- InGaZnO₄ in P2/m, #10, point defect In_Zn, Ga and Zn ordered in rows, charge +1, atom: O with 4 In at 2.06 to 2.19 Å, 2.1 Å from the defect: PBEsol ΔSCF on r2SCAN geometries (remark: such values missed their lab check) O 1s core-level shift relative to the same site in the perfect crystal 0.63 eV, O 1s core-level binding energy shift relative to the average over O sites in the perfect crystal 0.39 eV